Computed values

At the DD-r2SCANH level, C2H6N10O2 (space group No. 2) (at 1.5 gigapascals) shows a theoretical minimum vertical band gap of 6.128 eV. According to hybrid DFT (HSE06), ZrSnSi2O8 (space group No. 82) has a theoretical minimum vertical band gap of 4.818 eV and a median optical transition energy E_med of 11.63 eV.